According to r2SCAN+SOC, CrSeI (P21/m, No. 11) has a reciprocal of the direction-averaged inverse hole effective mass of 0.732 m_e, a max. atomic spin moment ms of 3.225 μ_B and a largest orbital moment magnitude on any atom of 0.015 μ_B.
According to DFT (PBEsol), BaSbO3 (C2/m, No. 12) (remark: doubtful) has a reciprocal of the direction-averaged inverse hole effective mass of 0.621 m_e.
According to TASK, a freestanding sheet of InSbS (Cm, No. 8) (1 ML) has a reciprocal of the direction-averaged inverse hole effective mass of 0.778 m_e.
According to rVV10, a freestanding sheet of CaTlBr3 (P21/m, No. 11) (1 ML) has a reciprocal of the direction-averaged inverse hole effective mass of 1.418 m_e.
At the MS-PBEl level, SrCaSi (F-43m) shows a reciprocal of the direction-averaged inverse hole effective mass of 0.650 m_e.
At the HSE06 hybrid DFT level, Na4SeS3 (P3m1, No. 156) shows a reciprocal of the direction-averaged inverse hole effective mass of 0.960 m_e and a mixing energy relative to NaSe and NaS in the P63/mmc structure of 7.459 meV atom⁻¹.
At the HSE06 hybrid DFT level, GeC (P42/mnm, No. 136) shows a reciprocal of the direction-averaged inverse hole effective mass of 0.585 m_e.
According to r2SCAN+D3(BJ), ZrSe2Cl2 (C2/m, No. 12) (remark: doubtful) has a reciprocal of the direction-averaged inverse hole effective mass of 1.082 m_e.
At the MS1 level, Cd8Se3STe4 (Pm, No. 6) shows a reciprocal of the direction-averaged inverse hole effective mass of 0.201 m_e.
According to MS0, Sn3PbO8 (Pm, No. 6) has a reciprocal of the direction-averaged inverse hole effective mass of 1.932 m_e.
At the WC level, Cu3InTiSe4 (P-43m, No. 215) shows a reciprocal of the direction-averaged inverse hole effective mass of 0.685 m_e.
At the r2SCAN meta-GGA level, K2HfH4F2 (Amm2, No. 38) shows a reciprocal of the direction-averaged inverse hole effective mass of 1.776 m_e, a modulus of rigidity (Hill average) of 31.26 GPa, a Young's modulus E in the Hill approximation of 77.45 GPa, a VRH Poisson's ratio of 0.239, a polycrystalline longitudinal elastic wave velocity vl of 4.557 km/s and a vt (polycrystal) of 2.670 km/s.